With PBE+D3(BJ), we obtain for vanadium on the Mo site (next to 3 S and 3 Se) in Mo2 S1 Se2 Te1 in #156 (25% V doping) (remark: doubtful: the moment doesn't fit the electron count, so bands are partly filled on this k-mesh) a net spin moment of the cell of 0.752 μB and a largest spin moment on one atom of 0.724 μB.
Calculations on the point defect v$_{Si}^{0}$ in diamond cubic Si in #227 (32-atom supercell) with WC (remark: doubtful: the moment doesn't fit the electron count, so bands are partly filled on this k-mesh) yield a net spin moment of the cell of 0.654 μB and a largest spin moment on one atom of 0.040 μB.
Calculations on the point defect S$_{P}$ in a sheet of B1 P1 (sublattice concentration 1/16) with HSEsol (remark: doubtful) yield a net spin moment of the cell of 1 μB.
Calculations on the point defect v$_{Ga}^{0}$ (site 3 of 4) in ordered GaTe$_{0.5}$Se$_{0.5}$ in #156 (32-atom supercell) with PBE+D3(BJ) (remark: doubtful) yield a net spin moment of the cell of 0.294 μB and a largest spin moment on one atom of 0.068 μB.
Calculations on N substituting for C (site 1 of 5) in SnC in P3m1 (20% N) with HSE06+D3(BJ) (remark: doubtful) yield a net spin moment of the cell of 0.042 μB and a largest spin moment on one atom of 0.016 μB.
With DFT (PBEsol), we obtain for the point defect v$_{Ba}^{0}$ in double perovskite Ba$_{2}$MgWO$_{6}$ (30-atom supercell) (remark: doubtful) a net spin moment of the cell of 1.996 μB and a largest spin moment on one atom of 0.163 μB.
Calculations on a neutral H interstitial in CaPbMo2O8 in I-4 (24-atom cell) with DFT (PBEsol) yield a net spin moment of the cell of 1 μB and a largest spin moment on one atom of 0.366 μB.
Calculations on the point defect v$_{Mg}^{0}$ (site 1 of 2) in Ge1 Mg2 O6 Si1 in #146 (40-atom supercell) with DFT (PBEsol) yield a net spin moment of the cell of 2 μB and a largest spin moment on one atom of 0.175 μB.
With DFT (LDA), we obtain for the point defect v$_{Sr}^{0}$ in O3 Sr1 Ti1 in #160 (35-atom supercell) (remark: doubtful: the moment doesn't fit the electron count, so bands are partly filled on this k-mesh) a net spin moment of the cell of 1.067 μB and a largest spin moment on one atom of 0.053 μB.
Calculations on the point defect O$_{F}$ (4-fold site) in ordered Mg$_{0.5}$Cd$_{0.5}$F$_{2}$ in #65 (biaxial ε$_{∥}$ = +1.5% on (010) ≡ {110}_tet, 25% O) with DFT (PBEsol) yield a net spin moment of the cell of 1 μB and a largest spin moment on one atom of 0.812 μB.
With DFT (LDA), we obtain for a neutral Cl interstitial in Cs2ClI in R-3m (28-atom cell) a net spin moment of the cell of 1 μB and a largest spin moment on one atom of 0.269 μB.
With SCAN, we obtain for the point defect Mg$_{Sn}^{0}$ in Mg2 N4 Si1 Sn1 in #82 (32-atom supercell) a net spin moment of the cell of 2 μB and a largest spin moment on one atom of 0.258 μB.
Calculations on a neutral Cd vacancy in CdZn2O3 in Cmc21 (24-atom cell) with r²SCAN+D4 yield a net spin moment of the cell of 1.921 μB and a largest spin moment on one atom of 0.481 μB.
Calculations on the point defect Te$_{Cl}$ in Ca1 Cl1 H1 in #194 (sublattice concentration 1/8) with DFT (LDA) yield a net spin moment of the cell of 0.918 μB and a largest spin moment on one atom of 0.229 μB.
With DFT (r2SCAN), we obtain for the point defect v$_{Ti}^{0}$ in rutile TiO$_{2}$ in #136 (24-atom supercell) a net spin moment of the cell of 4 μB.
Calculations on N substituting for C (site 2 of 2) in 4H-SiC in P63mc (1 in 16) with hybrid DFT (HSE06) (remark: doubtful) yield a net spin moment of the cell of 0.500 μB and a largest spin moment on one atom of 0.008 μB.